MnP-type NiSi (011) surface, no spin; PBEsol; vacuum work function: 4.74 eV; vs measured: NiSi (Pnma): work function 4.7 eV
LaCuBi2 (102) surface in No. 129; r²SCAN+rVV10; vacuum work function: 3.80 eV
NbRh3 in P63/mmc, (0001) surface; r²SCAN; vacuum work function: 4.97 eV
YPd4Cu6Au2 (011) surface in No. 71; r²SCAN; vacuum work function: 4.56 eV
Hf3GeSi5 in Cmcm, (010) surface; r²SCAN; vacuum work function: 4.24 eV
Mn2FeRh3Sb2 (112) surface in No. 115; r²SCAN; vacuum work function: 4.45 eV
BaPt5 (11-21) surface in No. 191; r²SCAN; vacuum work function: 4.22 eV
TaMo7Ge4Si12 (110) surface in No. 123; r²SCAN; vacuum work function: 4.20 eV
GaGeSe4 (001) surface in No. 121; r²SCAN+rVV10; vacuum work function: 5.61 eV
Heusler HoPd2Sn (331) surface; r²SCAN; vacuum work function: 4.02 eV
Na3Li4SrAg2Mg2Te8 in C2, (201) surface; r²SCAN; vacuum work function: 4.76 eV
TiMnCo (103) surface in No. 74; r²SCAN; vacuum work function: 4.10 eV